Calculated properties

crystal, case, functional, "distance from the B atom to its nearest neighbour, Si (charge -2) [Å]", displacement of the B atom from the lattice site (charge -2) [Å]
β-Si3N4, "B substituting for N, 2c site, 3-fold coordinated by silicon, average site–Si distance 1.73 Å", HSE, 1.79, 0.02